crystal  space group  theory  result
tetragonal La<sub>2</sub>NiRh<sub>4</sub>Sn<sub>3</sub>  P-4m2  r2SCAN  ρλ figure of merit along the worst transport axis 43.1 ×10⁻¹⁶ Ω m²; degree of spin polarization of the current 36 %
Ba4CuAg3  Pmm2  r2SCAN  ρλ figure of merit along the worst transport axis 33.9 ×10⁻¹⁶ Ω m²
orthorhombic MnRu<sub>5</sub>Al<sub>6</sub>  Immm  r2SCAN  ρλ figure of merit along the worst transport axis 24.1 ×10⁻¹⁶ Ω m²
TiNbZn2  P4/mmm  r2SCAN  ρλ figure of merit along the worst transport axis 21.4 ×10⁻¹⁶ Ω m²
orthorhombic LaPdCu<sub>2</sub>  Cmcm  r2SCAN  ρλ figure of merit along the worst transport axis 30.8 ×10⁻¹⁶ Ω m²
orthorhombic Y<sub>3</sub>Pd<sub>4</sub>P<sub>4</sub>  Immm  r2SCAN  ρλ figure of merit along the worst transport axis 35.6 ×10⁻¹⁶ Ω m²
tetragonal HfWMn<sub>2</sub>  P4/mmm  r2SCAN  ρλ figure of merit along the worst transport axis 18.0 ×10⁻¹⁶ Ω m²
RbIrCdIn2  P4/mmm  r2SCAN  ρλ figure of merit along the worst transport axis 63.8 ×10⁻¹⁶ Ω m²
hexagonal PtZn<sub>2</sub>In  P6<sub>3</sub>/mmc  r2SCAN  ρλ figure of merit along the worst transport axis 20.8 ×10⁻¹⁶ Ω m²
orthorhombic BaCa<sub>2</sub>Au<sub>2</sub>  Cmc2<sub>1</sub>  r2SCAN  ρλ figure of merit along the worst transport axis 34.3 ×10⁻¹⁶ Ω m²
tetragonal La<sub>2</sub>VRh<sub>3</sub>As<sub>4</sub>  P-4m2  r2SCAN  ρλ figure of merit along the worst transport axis 75.0 ×10⁻¹⁶ Ω m²
rhombohedral Ba<sub>6</sub>RhAgAu<sub>2</sub>  R3  r2SCAN  ρλ figure of merit along the worst transport axis 66.6 ×10⁻¹⁶ Ω m²